Computed values

Q: What does LDA give for Tl2HfCl4Br2 (C2/m)?
A: The calculated band-gap energy is 3.35 eV.

Q: What does LAK give for orthorhombic ordered Cs2CaCl2I0.5Br1.5 (Amm2, orthorhombic) (-1% uniaxial strain along [010])?
A: The calculated band-gap energy is 4.81 eV.

Task: estimate the r²SCAN result for MnFe (Pmma).
Answer: calculated band-gap energy 0.00 eV

Q: What does BEEF-vdW give for TiPtS2Se2 (P-3m1) (-2.25% biaxial strain in the (11-20) plane)?
A: The calculated band-gap energy is 0.00 eV.

Task: estimate the PBEsol result for tetragonal MgC2 (magnesium acetylide) (P42/mnm, tetragonal) (+1.5% biaxial strain in the (100) plane).
Answer: calculated band-gap energy 2.40 eV

Q: What does WC give for hexagonal Ba2TlPCl2 (P-6m2, hexagonal) (+3% biaxial strain in the (0001) plane)?
A: The calculated band-gap energy is 0.45 eV.

Task: estimate the GW (G₀W₀@r²SCAN) result for orthorhombic C2N2 (cyanogen) (Pbca, orthorhombic) (-2% biaxial strain in the (001) plane).
Answer: calculated band-gap energy 8.96 eV

Q: What does Hartree-Fock give for trigonal Ga3Al3As4Sb2 (P3m1, trigonal)?
A: The calculated band-gap energy is 6.26 eV.

Task: estimate the BEEF-vdW result for monoclinic Pd8Zn2Pb (C2/m, monoclinic).
Answer: calculated band-gap energy 0.00 eV

Q: What does HSE06 give for monoclinic La2Sc4Bi2S (Cm, monoclinic)?
A: The calculated band-gap energy is 0.00 eV.

Task: estimate the GAM result for CoNiAl2 (P4/mmm).
Answer: calculated band-gap energy 0.00 eV

Q: What does HSE06 give for PtIn3 (I4/mmm)?
A: The calculated band-gap energy is 0.00 eV.

Task: estimate the PBEsol result for Ba2AuN (Cmcm) (+2% biaxial strain in the (001) plane, other dimensions held).
Answer: calculated band-gap energy 0.00 eV

Q: What does HSE06 give for Y2Ag2Al3 (C2/m)?
A: The calculated band-gap energy is 0.00 eV.

Task: estimate the HISS result for rhombohedral Mn2V3GaS8 (R-3m, rhombohedral) (remark: not the ground state; doubtful).
Answer: calculated band-gap energy 1.75 eV

Task: estimate the PBEsol result for trigonal Cd5ZnS5Te (P3m1, trigonal).
Answer: calculated band-gap energy 0.00 eV